Calculated properties

1. amorphous InGaZnO4, Zn atom (bonded to 4 O; 3.85 Å from the defect) at an O vacancy holding one H (charge -1; as H on metal; the missing O was bonded to 2 In and 2 Zn; nearest metals In at 2.0 Å, Zn at 2.0 Å, In at 2.5 Å, Zn at 2.8 Å and Ga at 3.6 Å): LAK on r2SCAN geometries (remark: such values missed their lab check; a learned potential made the glass; it may ionize in a larger cell; metals trap two of the electrons, and in HSE06 such forms are almost never as stable as charge +1) quadrupole coupling C_Q of ⁶⁷Zn 30.6 MHz
2. amorphous indium gallium zinc oxide with an atomic ratio of In:Ga:Zn = 2:1:2, Zn atom (bonded to 4 O; 3.69 Å from the defect) at an O vacancy holding one H (charge +1; as H on metal; the missing O was bonded to 2 Ga and 1 Zn; nearest metals Ga at 1.8 Å, Zn at 2.1 Å, Ga at 2.3 Å, Zn at 2.9 Å and In at 3.2 Å): HSE06 on r2SCAN geometries (remark: such values missed their lab check; a learned potential made the glass) quadrupole coupling C_Q of ⁶⁷Zn -22.1 MHz
3. amorphous In-Ga-Zn oxide (In:Ga:Zn = 5:1:6), Zn atom (bonded to 4 O at 1.93 to 2.02 Å), defect-free, quenched sample 1: r2SCAN with semicore states (remark: such values missed their lab check; a learned potential made the glass; the sign means little, as η is near 1) quadrupole coupling C_Q of ⁶⁷Zn 14.7 MHz
4. amorphous indium gallium zinc oxide with an atomic ratio of In:Ga:Zn = 1:1:4, Zn atom (bonded to 5 O at 1.97 to 2.39 Å), undefected host, quenched structure no. 4: HSE06 on r2SCAN geometries (remark: such values missed their lab check; a learned potential made the glass) quadrupole coupling C_Q of ⁶⁷Zn 28.1 MHz
5. amorphous indium gallium zinc oxide with an atomic ratio of In:Ga:Zn = 3:1:2, Zn atom (bonded to 4 O; 3.67 Å from the defect) at an O vacancy holding one H (charge -1; as H on metal; the missing O was bonded to 3 In; nearest metals In at 1.5 Å, In at 2.2 Å, Ga at 2.5 Å, In at 2.7 Å and In at 3.5 Å): DFT (r2SCAN) (remark: such values missed their lab check; a learned potential made the glass; it may ionize in a larger cell; metals trap two of the electrons, and in HSE06 such forms are almost never as stable as charge +1; includes a lasting rearrangement of the glass) quadrupole coupling C_Q of ⁶⁷Zn -12.5 MHz, field-gradient asymmetry η 0.87
6. amorphous indium gallium zinc oxide with an atomic ratio of In:Ga:Zn = 1:3:2, Zn atom (bonded to 4 O; 3.76 Å from the defect) at an O vacancy holding two H (charge +2; as one H on metal and a hydroxyl; the missing O was bonded to 2 Ga and 1 Zn; nearest metals Ga at 1.7 Å, Zn at 1.9 Å, Ga at 2.5 Å, Ga at 3.1 Å and In at 3.5 Å): HSE06 on r2SCAN geometries (remark: such values missed their lab check; a learned potential made the glass) quadrupole coupling C_Q of ⁶⁷Zn 23.9 MHz
7. amorphous indium gallium zinc oxide with an atomic ratio of In:Ga:Zn = 4:2:3, Zn atom (bonded to 5 O; to 4 O without the defect; 2.40 Å from the defect) at interstitial H (charge -1; as a hydroxyl; nearest metals Zn at 2.4 Å, Zn at 2.4 Å, Ga at 2.5 Å, Zn at 2.6 Å and Ga at 2.8 Å): LAK on r2SCAN geometries (remark: such values missed their lab check; a learned potential made the glass; it may ionize in a larger cell; metals trap two of the electrons, and in HSE06 such forms are almost never as stable as charge +1) quadrupole coupling C_Q of ⁶⁷Zn 20.5 MHz
8. amorphous In-Ga-Zn oxide (In:Ga:Zn = 3:1:1), Zn atom (bonded to 4 O at 1.90 to 2.13 Å), defect-free, quenched sample 3: HSE06 on r2SCAN geometries (remark: such values missed their lab check; a learned potential made the glass; the sign means little, as η is near 1) quadrupole coupling C_Q of ⁶⁷Zn 33.2 MHz
9. amorphous indium gallium zinc oxide with an atomic ratio of In:Ga:Zn = 2:2:1, Zn atom (neighbours O at 1.93, 1.96, 1.99 and 2.08 Å; nearest metal Ga at 2.87 Å; 2.43 Å from the defect) at interstitial H (charge +1; as a hydroxyl; nearest metals Zn at 2.4 Å, In at 2.6 Å, In at 2.7 Å, Zn at 2.8 Å and Ga at 2.9 Å): HSE06 on r2SCAN geometries (remark: such values missed their lab check; a learned potential made the glass) quadrupole coupling C_Q of ⁶⁷Zn 19.8 MHz, field-gradient asymmetry η 0.64
10. amorphous In-Zn oxide (In:Zn = 1:5), Zn atom (bonded to 5 O; 2.89 Å from the defect) at interstitial H (charge -1; as a hydroxyl; nearest metals Zn at 2.3 Å, Zn at 2.3 Å, Zn at 2.6 Å, Zn at 2.7 Å and Zn at 2.9 Å): LAK on r2SCAN geometries (remark: such values missed their lab check; a learned potential made the glass; it may ionize in a larger cell; metals trap two of the electrons, and in HSE06 such forms are almost never as stable as charge +1) quadrupole coupling C_Q of ⁶⁷Zn -20.1 MHz
11. a-GaZnO (Ga:Zn = 1:5), Zn atom (bonded to 4 O at 1.95 to 2.10 Å), undefected host, quenched structure no. 1: r2SCAN with semicore states (remark: such values missed their lab check; a learned potential made the glass) quadrupole coupling C_Q of ⁶⁷Zn 18.1 MHz
12. amorphous indium gallium zinc oxide with an atomic ratio of In:Ga:Zn = 1:2:1, Zn atom (bonded to 4 O; 2.70 Å from the defect) at interstitial H (charge +1; as a hydroxyl; nearest metals Zn at 2.4 Å, Zn at 2.5 Å, Zn at 2.7 Å, Ga at 3.1 Å and Ga at 3.1 Å): DFT (r2SCAN) (remark: such values missed their lab check; a learned potential made the glass) quadrupole coupling C_Q of ⁶⁷Zn -13.1 MHz, field-gradient asymmetry η 0.52
13. amorphous indium gallium zinc oxide with an atomic ratio of In:Ga:Zn = 2:1:1, Zn atom (bonded to 5 O at 1.95 to 2.44 Å), undefected host, quenched structure no. 6: DFT (r2SCAN) (remark: such values missed their lab check; a learned potential made the glass) quadrupole coupling C_Q of ⁶⁷Zn -18.2 MHz, field-gradient asymmetry η 0.06
14. a-InZnO (In:Zn = 1:3), Zn atom (bonded to 4 O and 1 H; to 4 O without the defect; 1.90 Å from the defect) at interstitial H (charge -1; as H on metal; nearest metals Zn at 1.8 Å, Zn at 1.9 Å, In at 2.1 Å, Zn at 2.9 Å and Zn at 3.0 Å): HSE06 on r2SCAN geometries (remark: such values missed their lab check; a learned potential made the glass; usually not the lowest form at this charge; the sign means little, as η is near 1) quadrupole coupling C_Q of ⁶⁷Zn -11.0 MHz
15. amorphous indium gallium zinc oxide with an atomic ratio of In:Ga:Zn = 1:3:6, Zn atom (bonded to 4 O at 1.90 to 2.01 Å), undefected host, quenched structure no. 2: DFT (r2SCAN) (remark: such values missed their lab check; a learned potential made the glass) quadrupole coupling C_Q of ⁶⁷Zn 18.0 MHz, field-gradient asymmetry η 0.58
16. amorphous indium gallium zinc oxide with an atomic ratio of In:Ga:Zn = 5:1:3, Zn atom (bonded to 4 O at 1.91 to 1.99 Å), undefected host, quenched structure no. 1: r2SCAN with semicore states (remark: such values missed their lab check; a learned potential made the glass) quadrupole coupling C_Q of ⁶⁷Zn -14.4 MHz
17. a-InZnO (In:Zn = 2:1), Zn atom (bonded to 4 O; to 5 O without the defect; 3.62 Å from the defect) at interstitial H (charge -1; as H on metal; nearest metals Zn at 1.6 Å, In at 2.1 Å, In at 3.1 Å, In at 3.6 Å and Zn at 3.6 Å): LAK on r2SCAN geometries (remark: such values missed their lab check; a learned potential made the glass; usually not the lowest form at this charge) quadrupole coupling C_Q of ⁶⁷Zn 31.7 MHz
18. a-InZnO (In:Zn = 1:1), Zn atom (bonded to 3 O and 1 H; to 4 O without the defect; 1.78 Å from the defect) at an O vacancy holding one H (charge -1; as H on metal; the missing O was bonded to 2 In and 1 Zn; nearest metals In at 1.6 Å, In at 1.8 Å, Zn at 2.3 Å, In at 3.2 Å and In at 3.3 Å): HSE06 on r2SCAN geometries (remark: such values missed their lab check; a learned potential made the glass; the structure isn't a minimum in HSE06; it may ionize in a larger cell; metals trap two of the electrons, and in HSE06 such forms are almost never as stable as charge +1) quadrupole coupling C_Q of ⁶⁷Zn 30.6 MHz
19. amorphous In-Ga-Zn oxide (In:Ga:Zn = 1:1:2), Zn atom (neighbours O at 1.97, 1.97 and 1.99 Å; H at 1.65 Å; nearest metal Zn at 2.78 Å; 1.65 Å from the defect) at an O vacancy holding one H (charge -1; as H on metal; the missing O was bonded to 1 In, 1 Ga and 2 Zn; nearest metals Zn at 1.9 Å, Zn at 1.9 Å, In at 2.5 Å, Ga at 2.9 Å and In at 3.4 Å): LAK on r2SCAN geometries (remark: such values missed their lab check; a learned potential made the glass; it may ionize in a larger cell; metals trap two of the electrons, and in HSE06 such forms are almost never as stable as charge +1; includes a lasting rearrangement of the glass) quadrupole coupling C_Q of ⁶⁷Zn 24.9 MHz, field-gradient asymmetry η 0.01
20. amorphous indium gallium zinc oxide with an atomic ratio of In:Ga:Zn = 2:1:3, Zn atom (bonded to 4 O at 1.91 to 2.02 Å), undefected host, quenched structure no. 2: DFT (r2SCAN) (remark: such values missed their lab check; a learned potential made the glass; the sign means little, as η is near 1) quadrupole coupling C_Q of ⁶⁷Zn -12.7 MHz, field-gradient asymmetry η 1